First-principles data

amorphous HfO2 with a surface fluorine density of 6.7 nm⁻², surface Hf atom (bonded to 5 O and F; 4.0 Å below the adsorbate-free surface's top heavy atom) beside reacted SiCl4 (split into Cl3Si (on O) and Cl (on Hf)), areal coverage of 0.84 per square nanometer
functional: r2SCAN on r2SCAN+rVV10 geometries
remark: one small patch, and a learned potential made the glass; the surface is metastable, as it has a lower form; other products may be lower
ground-state q_Bader(Hf): 2.66 e
Q_Bader of Hf (final state, incl. core-hole charge): 2.79 e